With r2SCAN on r2SCAN+rVV10 geometries, we obtain for a C atom (in C5H2F5O2; bonded to 3 F and C) of reacted hexafluoroacetylacetone (enol) (split into C5H2F5O2 (on Ti) and F (on Ti)) on clean (100) surface of TiN (adsorbate coverage of 0.86 per nm²) (remark: other products may be lower) a C Bader charge (ground state) of 1.75 e, a QTAIM charge of C in the presence of the core hole, including the hole's charge of 0.71 e and a change in adsorbate Bader electron population from the ground state to the core-hole state (overestimates electron transfer) of 0.82.

With r2SCAN on r2SCAN+rVV10 geometries, we obtain for a C atom (bonded to 2 O and C, and to Mo of the surface) of intact adsorbed EtCOOH on clean Mo(110) surface (adsorbate coverage of 0.89 per nm²) a C Bader charge (ground state) of 0.63 e, a QTAIM charge of C in the presence of the core hole, including the hole's charge of -0.12 e and a change in adsorbate Bader electron population from the ground state to the core-hole state (overestimates electron transfer) of 0.69.

With r2SCAN on r2SCAN+rVV10 geometries, we obtain for a C atom (in C2H5S; bonded to 2 H, C and S) of reacted EtSH (split into C2H5S (on Hf) and H (on O)) on bare monoclinic-phase HfO2 (001) substrate (adsorbate coverage of 0.95 per nm²) (remark: the surface is metastable, as it has a lower form; other products may be lower) a C Bader charge (ground state) of 0.02 e, a QTAIM charge of C in the presence of the core hole, including the hole's charge of -1.05 e and a change in adsorbate Bader electron population from the ground state to the core-hole state (overestimates electron transfer) of 0.21.

Calculations on a C atom (bonded to 2 H, N and C; one of 3 alike) of intact adsorbed NEt3 on clean Ru(0001) surface (adsorbate coverage of 0.99 per nm²) with r2SCAN on r2SCAN+rVV10 geometries yield a C Bader charge (ground state) of 0.32 e, a QTAIM charge of C in the presence of the core hole, including the hole's charge of -0.78 e, a change in adsorbate Bader electron population from the ground state to the core-hole state (overestimates electron transfer) of 0.46 and an initial-state C 1s CLS range over like atoms (max − min) of 0.05 eV.

Calculations on a C atom (bonded to 3 H and C; one of 3 alike) of gaseous pivalic acid (tBuCOOH) (isolated-molecule calculation) with r2SCAN on r2SCAN+rVV10 geometries yield a C Bader charge (ground state) of -0.01 e, a QTAIM charge of C in the presence of the core hole, including the hole's charge of -1.09 e and an initial-state C 1s CLS range over like atoms (max − min) of 0.24 eV.

Calculations on a C atom (bonded to 3 H and Si; C-Si 1.88 Å; one of 2 alike) of intact adsorbed trimethyl(pyrrolidino)silane on a-Al2O3 with OH coverage of 7.2 nm⁻² (adsorbate coverage of 0.90 per nm²) with r2SCAN on r2SCAN+rVV10 geometries (remark: one small patch, and a learned potential made the glass; the surface is metastable, as it has a lower form; a bond of the surface opens) yield a C Bader charge (ground state) of -0.74 e, a QTAIM charge of C in the presence of the core hole, including the hole's charge of -1.39 e and a change in adsorbate Bader electron population from the ground state to the core-hole state (overestimates electron transfer) of 0.08.

With r2SCAN on r2SCAN+rVV10 geometries, we obtain for a C atom (in C6H6N; bonded to H and 2 C; one of 5 alike) of the adsorbed product of the step NH2* + aniline → NHPh* + NH3 on GaN(10-10), with one NH2 on each top Ga and one H on each top N (coverage 1.01 per nm²) (remark: the product may have lower forms) a C Bader charge (ground state) of 0.01 e, a QTAIM charge of C in the presence of the core hole, including the hole's charge of -1.27 e, a change in adsorbate Bader electron population from the ground state to the core-hole state (overestimates electron transfer) of 0.15 and an initial-state C 1s CLS range over like atoms (max − min) of 0.28 eV.

Calculations on a C atom (bonded to H, 2 C and Zr; one of 5 alike) of intact adsorbed ZrCp(NMe2)3 on clean Ir(111) surface (adsorbate coverage of 0.98 per nm²) with r2SCAN on r2SCAN+rVV10 geometries (remark: at best metastable, as a reacted form is lower) yield a C Bader charge (ground state) of -0.19 e and an initial-state C 1s CLS range over like atoms (max − min) of 0.08 eV.

With r2SCAN on r2SCAN+rVV10 geometries, we obtain for a C atom (in C4H9AlO; bonded to 3 H and C; one of 2 alike) of the adsorbed product of the step O-AlMe(OiPr)* + H → O-Al(OiPr)(CH2)* + H2 (earlier: AlMe2(OiPr) monomer binds at O-H and loses Me as CH4) on SiO2(101) (α-cristobalite, single SiOH: 4.9 nm⁻²) (adsorbate coverage of 0.61 per nm²) (remark: the product may have lower forms) a C Bader charge (ground state) of -0.03 e, a QTAIM charge of C in the presence of the core hole, including the hole's charge of -1.08 e and a change in adsorbate Bader electron population from the ground state to the core-hole state (overestimates electron transfer) of 0.06.

With r2SCAN on r2SCAN+rVV10 geometries, we obtain for a C atom (in CH3; bonded to 3 H, and to Ge of the surface) of reacted InMe3 (split into C2H6In (on Ge) and CH3 (on Ge)) on bare Ge(100), with buckled dimers (p(2×2)) (coverage 0.78 per nm²) (remark: other products may be lower) a C Bader charge (ground state) of -0.34 e, a QTAIM charge of C in the presence of the core hole, including the hole's charge of -1.20 e and a change in adsorbate Bader electron population from the ground state to the core-hole state (overestimates electron transfer) of 0.40.

Calculations on a C atom (bonded to 2 H, C and S) of intact adsorbed EtSH on bare Al(111) (coverage 0.91 per nm²) with r2SCAN on r2SCAN+rVV10 geometries yield a C Bader charge (ground state) of -0.10 e, a QTAIM charge of C in the presence of the core hole, including the hole's charge of -1.05 e and a change in adsorbate Bader electron population from the ground state to the core-hole state (overestimates electron transfer) of 0.65.

Calculations on interstitial C diffusion in Rh (rhodium metal) (space group Fm-3m) (at the highest-energy saddle point for 3D diffusion, C coordinated by 4 Rh) with r2SCAN yield a Bader charge on C of -0.42 e and a QTAIM atomic basin volume of C of 6.9 Å^3.

With r2SCAN on r2SCAN+rVV10 geometries, we obtain for a C atom (in C3H5O; bonded to 3 H and C) of reacted EtCOOH (split into C3H5O (on Co and Si) and OH (on Si)) on bare CoSi2(111), ending in a Si-Co-Si trilayer (coverage 0.91 per nm²) (remark: other products may be lower) a C Bader charge (ground state) of 0.01 e, a QTAIM charge of C in the presence of the core hole, including the hole's charge of -1.09 e and a change in adsorbate Bader electron population from the ground state to the core-hole state (overestimates electron transfer) of 0.48.

With r2SCAN on r2SCAN+rVV10 geometries, we obtain for a C atom (in C9H24HfN3; bonded to 3 H and C; one of 3 alike) of the adsorbed product of the step N-H* + Hf(NEtMe)4 → N-Hf(NEtMe)3* + HNEtMe on Si(100)-(2×1), with one NH2 and one H on each dimer, and every NH2 on the same side of the row (coverage 0.85 per nm²) (remark: the product may have lower forms) a C Bader charge (ground state) of 0.02 e, a QTAIM charge of C in the presence of the core hole, including the hole's charge of -1.09 e, a change in adsorbate Bader electron population from the ground state to the core-hole state (overestimates electron transfer) of 0.10 and an initial-state C 1s CLS range over like atoms (max − min) of 0.35 eV.

With r2SCAN on r2SCAN+rVV10 geometries, we obtain for a C atom (in C8H10O2Ru; bonded to 2 H, C and Ru; one of 2 alike) of the adsorbed product of the step Ru(dmbd)(CO)3 → Ru(dmbd)(CO)2* + CO (dmbd = 2,3-dimethylbutadiene) on NH2/NH-terminated β-Si3N4(0001) with 6.0 NH2 nm⁻² and 6.0 NH nm⁻² (adsorbate coverage of 0.67 per nm²) (remark: the product may have lower forms) a C Bader charge (ground state) of -0.12 e, a QTAIM charge of C in the presence of the core hole, including the hole's charge of -1.18 e, a change in adsorbate Bader electron population from the ground state to the core-hole state (overestimates electron transfer) of 0.11 and an initial-state C 1s CLS range over like atoms (max − min) of 0.15 eV.

Calculations on a C atom (in C2H5; bonded to 3 H and C) of reacted GaEt3 (split into C4H10Ga (on O) and C2H5 (on Ga)) on clean a-InGaZnO4 slab (adsorbate coverage of 0.86 per nm²) with r2SCAN on r2SCAN+rVV10 geometries (remark: one small patch, and a learned potential made the glass; other products may be lower) yield a C Bader charge (ground state) of 0.04 e, a QTAIM charge of C in the presence of the core hole, including the hole's charge of -1.10 e and a change in adsorbate Bader electron population from the ground state to the core-hole state (overestimates electron transfer) of 0.20.

With r2SCAN, we obtain for C on Si's site next to interstitial H in 4H-SiC (space group P63mc) (4H polytype, charge +1, on the Si site with 4 C at 1.88 to 1.89 Å, atom: C with 1 H at 1.09 Å and 3 Si at 1.85 to 1.86 Å, 1.1 Å from the defect) a net Bader charge on C in the ground state of -2.08 e and a change in C Bader charge relative to the perfect crystal of 0.65 e.

With r2SCAN on r2SCAN+rVV10 geometries, we obtain for a C atom (bonded to H and 2 O) of intact adsorbed HCOOH on bare Cu(111) (coverage 1.14 per nm²) a C Bader charge (ground state) of 1.62 e, a QTAIM charge of C in the presence of the core hole, including the hole's charge of 0.38 e and a change in adsorbate Bader electron population from the ground state to the core-hole state (overestimates electron transfer) of 0.95.

Calculations on a C atom (in C14H17Ru; bonded to H, 2 C and Ru, and to Ru of the surface) of reacted Ru(EtCp)2 (split into C14H17Ru (on Al and Ru) and H (on Ru)) on bare RuAl(110) (coverage 1.00 per nm²) with r2SCAN on r2SCAN+rVV10 geometries (remark: other products may be lower) yield a C Bader charge (ground state) of -0.28 e, a QTAIM charge of C in the presence of the core hole, including the hole's charge of -1.24 e and a change in adsorbate Bader electron population from the ground state to the core-hole state (overestimates electron transfer) of 0.82.

Calculations on a C atom (bonded to 2 O and C, and to N of the surface) of intact adsorbed acetic acid on clean (10-10) surface of AlN (adsorbate coverage of 1.08 per nm²) with r2SCAN on r2SCAN+rVV10 geometries (remark: at best metastable, as a reacted form is lower) yield a C Bader charge (ground state) of 1.36 e, a QTAIM charge of C in the presence of the core hole, including the hole's charge of 0.22 e and a change in adsorbate Bader electron population from the ground state to the core-hole state (overestimates electron transfer) of 0.61.

Calculations on a C atom (in C5HF6O2; bonded to H and 2 C) of reacted hexafluoroacetylacetone (enol) (split into C5HF6O2 (on Zr) and H (on O)) on hydroxylated (-111) surface of monoclinic ZrO2 with 4.5 bridging OH groups per nm² (adsorbate coverage of 0.75 per nm²) with r2SCAN on r2SCAN+rVV10 geometries (remark: other products may be lower) yield a C Bader charge (ground state) of -0.04 e, a QTAIM charge of C in the presence of the core hole, including the hole's charge of -1.23 e and a change in adsorbate Bader electron population from the ground state to the core-hole state (overestimates electron transfer) of 0.16.

With r2SCAN on r2SCAN+rVV10 geometries, we obtain for a C atom (bonded to H and 2 C; C-C 1.39 to 1.40 Å; one of 2 alike) of gaseous trimethoxy(phenyl)silane (SiPh(OMe)3) (isolated-molecule calculation) a C Bader charge (ground state) of -0.10 e, a QTAIM charge of C in the presence of the core hole, including the hole's charge of -1.22 e and an initial-state C 1s CLS range over like atoms (max − min) of 0.08 eV.

Calculations on a C atom (bonded to 2 H, C and Ga; one of 2 alike) of intact adsorbed GaEt3 on bare (001) surface of C54-TiSi2 (adsorbate coverage of 0.64 per nm²) with r2SCAN on r2SCAN+rVV10 geometries (remark: the thin slab distorts; the surface is metastable, as it has a lower form; at best metastable, as a reacted form is lower) yield a C Bader charge (ground state) of -0.33 e, a QTAIM charge of C in the presence of the core hole, including the hole's charge of -1.15 e, a change in adsorbate Bader electron population from the ground state to the core-hole state (overestimates electron transfer) of 0.48 and an initial-state C 1s CLS range over like atoms (max − min) of 0.12 eV.